DFT results

a Si dangling bond (backed by three Si) near the interface of HfO2 on Si(001), 0.7 Å into the Si from interface 2, the lower (001) face of Si against HfO2, total charge +1, reaction: Si-H + H on an anion → bare Si + H2
functional: HISS + transition-state theory with a kT/h prefactor
remark: one path at one site in one model; may include a change elsewhere in the stack; the same calculation in HSE06 missed its lab check
decadic logarithm of the forward rate constant in 1/s, corrected for zero-point energy, at 125 °C: -11.9
decadic logarithm of the forward rate constant in 1/s, corrected for zero-point energy, at 400 °C: -1.6

displacement of 2 H2O from [Ca(H2O)9]²⁺(aq) by NH3(aq) to form [Ca(NH3)(H2O)7]²⁺(aq)
functional: PBE0-D3(BJ)/SMD//B3LYP-D4 with no outer waters
remark: the same calculation in ωB97M-V/SMD missed its lab check; the method's mean absolute error on like measurements is 8.8 log units
log10 of the association constant at 25 °C: 4.9